Ta₇Se₁₂ (C2/m); HSE06+D3(BJ); electronic DOS in a window of about ±0.4 eV centered on the Fermi energy 0.325 states/eV per atom
ordered Zr₀.₂₅Ti₀.₇₅O₂ (P4̄m2), neutral vacant Ti site (Va_{Ti}) (site 1 of 2), 48-atom simulation cell, with respect to the elemental phases; HSE06 (remark: doubtful: it includes the strain energy of another functional's geometry); defect formation energy 17.3 eV
Ta₂VN₃ (R32); LDA; electronic DOS in a window of about ±0.4 eV centered on the Fermi energy 0.133 states/eV per atom; shear modulus (VRH average) 261.7 GPa; Hill-averaged Young's modulus 639.2 GPa; highest Γ-point phonon frequency of the simulation cell 659.9 cm-1; Poisson's ratio from the Hill-averaged bulk and shear moduli 0.221; longitudinal wave speed cL in a polycrystal 7.528 km/s
Hf₃N(112̄0) slab (P6₃22), thickness t = 13.8 Å; optPBE-vdW (remark: doubtful: it includes the strain energy of another functional's geometry); E_surf 2.6 J/m2
AuTlS₂ (P4/mbm); PBE0; calculated widest gap in the density of states around EF 1.247 eV; calculated electronic gap between occupied and empty levels 1.247 eV
Cr₂CuC (Pmmn); PBEsol (remark: doubtful: the average over energy may be far from the value at the Fermi level itself, and can even change the other way); electronic DOS in a window of about ±0.4 eV centered on the Fermi energy 0.898 states/eV per atom
Ag5Se (P-62m), (10-10) surface, 8.7 Å film; LDA (remark: doubtful: it includes the strain energy of another functional's geometry); E_surf 1.0 J/m2
Ta₃WMo₂(100) slab (Cmmm), thickness t = 4.6 Å; EAM (force field); E_surf 2.2 J/m2